Computed values

When ScZrCu2 [No. 225] is calculated with r²SCAN, the root-mean-square Fermi velocity is 3.56 10⁵ m/s, the plasma frequency along a is 4.36 eV, the plasma frequency along b is 4.36 eV and the plasma frequency along c is 4.36 eV.

We ran HSE on Tl6TeO12 [No. 148] and found that its calculated least direct gap is 0.81 eV and its calculated band gap with spin-orbit coupling is 0.81 eV.

When BaCuBSe3 [No. 4] is calculated with HSE, the electronic permittivity is 5.25, the lowest optical vibration at Γ is 28 cm⁻¹ and the highest vibration at Γ, with the longitudinal shift is 770 cm⁻¹.

We ran r2SCANh on Cu3SiSe3 [No. 148] and found that its calculated band gap is 2.0 eV.

We ran Boltzmann equation in PET-MAD, on a structure that the potential relaxed and DFT didn't on Cs2RbAg2GaS4 [P21/c] (temperature: 300) and found that its mean lattice thermal conductivity at 300 K by the Boltzmann equation in a learned potential is 0.27 W/(m K), its lattice thermal conductivity in its best direction at 300 K by the Boltzmann equation in a learned potential is 0.31 W/(m K), its lattice thermal conductivity in its worst direction at 300 K by the Boltzmann equation in a learned potential is 0.22 W/(m K), its ratio of the best direction's lattice thermal conductivity to the worst's at 300 K by the Boltzmann equation in a learned potential is 1.39, its mean lattice thermal conductivity with one isotope of each element at 300 K by the Boltzmann equation in a learned potential is 0.27 W/(m K) and its mean width of the phonons, as a share of their frequency, at 300 K by the Boltzmann equation in a learned potential is 5.27 %.

When Li5Mg2Nb5Au6Sn2 [No. 123] is calculated with a learned potential, harmonic, on a structure that the potential relaxed and DFT didn't, the lowest optical phonon at Γ (negative if imaginary) by a learned potential is 21 cm⁻¹, the highest phonon at Γ without the LO shift by a learned potential is 426 cm⁻¹, the lowest phonon among the waves that double the cell (negative if imaginary) by a learned potential is -28 cm⁻¹, the most imaginary phonon (negative, or 0 if there is none) by a learned potential is -28 cm⁻¹ and the top of the phonon spectrum by a learned potential is 428 cm⁻¹.

When KUS3 [No. 62] is calculated with r²SCAN, the volume is 28 Å³ per atom.

When BaLa2TiO6 [Pc] is calculated with HSE, the calculated band gap is 4.8 eV.